Computed values

InAlN2 (space group Cm, no. 8), Cm configuration, 54% heteroatomic pairs | HSEsol (remark: doubtful: it includes the strain energy of another functional's geometry) | E − E(P3m1 ordering): -36.05 meV atom⁻¹
WSSe (space group P-3m1, no. 164), P-3m1 configuration, 15% heteroatomic pairs | rev-vdW-DF2 | E − E(P3m1 ordering): 2.068 meV atom⁻¹
Mo2SSe3 (space group P-3m1, no. 164), P-3m1 configuration, 5% heteroatomic pairs | PBE+D3(BJ) | E − E(P3m1 ordering): 1.490 meV atom⁻¹
MoSSe (space group P-3m1, no. 164) | LAK (remark: doubtful: it includes the strain energy of another functional's geometry) | E − E(P3m1 ordering): -0.518 meV atom⁻¹
HfMoN2 (space group P-3m1), P-3m1 order with 25% unlike pairs | WC (remark: doubtful: it includes the strain energy of another functional's geometry) | E − E(P3m1 ordering): -12.51 meV atom⁻¹
Sn3S2Se4 (space group P-3m1, no. 164), P-3m1 configuration, 17% heteroatomic pairs | TPSS (remark: doubtful: it includes the strain energy of another functional's geometry) | E − E(P3m1 ordering): 0.160 meV atom⁻¹
NaAgCl2 (space group P-3m1, no. 164) | PBE0 (remark: doubtful: it includes the strain energy of another functional's geometry) | E − E(P3m1 ordering): -0.791 meV atom⁻¹
TiTaNbC3 (space group P-3m1, no. 164), P-3m1 configuration, 33% heteroatomic pairs | PBEsol (remark: doubtful: it includes the strain energy of another functional's geometry) | E − E(P3m1 ordering): 0.469 meV atom⁻¹
ZrNbN2 (space group P-3m1, no. 164) | r2SCAN (remark: doubtful: it includes the strain energy of another functional's geometry) | E − E(P3m1 ordering): 9.237 meV atom⁻¹
ZrTiVN3 (space group P-3m1, no. 164), P-3m1 configuration, 33% heteroatomic pairs | rev-vdW-DF2 (remark: doubtful: it includes the strain energy of another functional's geometry) | E − E(P3m1 ordering): 0.905 meV atom⁻¹
ScAlN2 (space group Pmn21, no. 31), Pm configuration, 50% heteroatomic pairs | r2SCAN (remark: doubtful: it includes the strain energy of another functional's geometry) | E − E(P3m1 ordering): -58.06 meV atom⁻¹
Hf5S2Se8 (space group P-3m1, no. 164), P-3m1 configuration, 10% heteroatomic pairs | WC (remark: doubtful: it includes the strain energy of another functional's geometry) | E − E(P3m1 ordering): -0.180 meV atom⁻¹
HfSeTe (space group P21/m, no. 11) | PBEsol (remark: doubtful: it includes the strain energy of another functional's geometry) | E − E(P3m1 ordering): 2.764 meV atom⁻¹
WTeMoO9 (space group P-3m1, no. 164), P-3m1 configuration, 0% heteroatomic pairs | optB86b-vdW (remark: doubtful: it includes the strain energy of another functional's geometry) | E − E(P3m1 ordering): -0.678 meV atom⁻¹
NbWMoC3 (space group P-6m2), P-6m2 order with 14% unlike pairs | r2SCAN (remark: doubtful: it includes the strain energy of another functional's geometry) | E − E(P3m1 ordering): 3.447 meV atom⁻¹
In2AsSb (space group Cc, no. 9) | PBE | E − E(P3m1 ordering): -2.901 meV atom⁻¹
Zn2SeTe (space group P1, no. 1) | PET-OMat-S (machine-learned potential) | E − E(P3m1 ordering): -4.873 meV atom⁻¹
Ga4TeSe3 (space group P-3m1, no. 164), P-3m1 configuration, 0% heteroatomic pairs | PET-MAD-S 1.6 (machine-learned potential) (remark: doubtful: it includes the strain energy of another functional's geometry) | E − E(P3m1 ordering): 1.892 meV atom⁻¹
HfZrVN3 (space group P-3m1, no. 164), P-3m1 configuration, 0% heteroatomic pairs | PET-MAD-S 1.6 (machine-learned potential) | E − E(P3m1 ordering): 4.316 meV atom⁻¹
Au3In4Sn2 (space group P-3m1, no. 164), P-3m1 configuration, 33% heteroatomic pairs | PET-OMat-S (machine-learned potential) | E − E(P3m1 ordering): -4.966 meV atom⁻¹
W2SSe3 (space group P-6m2), P-6m2 order with 20% unlike pairs | WC (remark: doubtful: it includes the strain energy of another functional's geometry) | E − E(P3m1 ordering): 0.886 meV atom⁻¹
In4Se3S (space group P-3m1, no. 164), P-3m1 configuration, 0% heteroatomic pairs | r2SCAN+D3(BJ) | E − E(P3m1 ordering): -0.323 meV atom⁻¹
Zr2SSe3 (space group P-3m1, no. 164), P-3m1 configuration, 25% heteroatomic pairs | LDA (remark: doubtful: it includes the strain energy of another functional's geometry) | E − E(P3m1 ordering): 0.103 meV atom⁻¹
HfTiNbN3 (space group P-3m1, no. 164), P-3m1 configuration, 0% heteroatomic pairs | MS2 (remark: doubtful: it includes the strain energy of another functional's geometry) | E − E(P3m1 ordering): 13.11 meV atom⁻¹
Hf3TiAl2C2 (space group P-3m1, no. 164), P-3m1 configuration, 0% heteroatomic pairs | PET-MAD-S 1.6 (machine-learned potential) | E − E(P3m1 ordering): -0.355 meV atom⁻¹
TaWMoP3 (space group P-6m2, no. 187), P-6m2 configuration, 0% heteroatomic pairs | PBE (remark: doubtful: it includes the strain energy of another functional's geometry) | E − E(P3m1 ordering): -10.95 meV atom⁻¹
VTaNbC3 (space group P-3m1, no. 164), P-3m1 configuration, 0% heteroatomic pairs | PET-MAD-S 1.6 (machine-learned potential) | E − E(P3m1 ordering): 11.50 meV atom⁻¹
In4SeS3 (space group P-3m1, no. 164), P-3m1 configuration, 17% heteroatomic pairs | PBE+D3(BJ) | E − E(P3m1 ordering): 0.060 meV atom⁻¹
YScInN3 (space group P-3m1, no. 164), P-3m1 configuration, 33% heteroatomic pairs | optB88-vdW (remark: doubtful: it includes the strain energy of another functional's geometry) | E − E(P3m1 ordering): 0.047 meV atom⁻¹
TaNbVN3 (space group P-6m2, no. 187), P-6m2 configuration, 0% heteroatomic pairs | PET-OMat-S (machine-learned potential) | E − E(P3m1 ordering): 0.589 meV atom⁻¹
CrTiNbN3 (space group P-3m1, no. 164), P-3m1 configuration, 0% heteroatomic pairs | PET-OMat-S (machine-learned potential) | E − E(P3m1 ordering): 12.88 meV atom⁻¹
CsRbSnF6 (space group P-3m1, no. 164), P-3m1 configuration, 0% heteroatomic pairs | SevenNet-l3i5+D3(BJ) (machine-learned potential) | E − E(P3m1 ordering): -2.284 meV atom⁻¹